We ran HSE06 hybrid DFT on ordered BaTe$_{0.25}$Se$_{0.5}$S$_{0.25}$ (#74) and found that its calculated minimum vertical gap between the valence and conduction bands is 2.57 eV, its calculated electronic band gap E$_g$ with SOC included is 2.37 eV and its calculated minimum direct band gap with spin-orbit coupling is 2.37 eV.
We ran HSE06 hybrid DFT on C$_{10}$H$_8$O$_4$ (#15) and found that its calculated minimum vertical gap between the valence and conduction bands is 5.69 eV and its calculated electronic band gap E$_g$ with SOC included is 5.63 eV.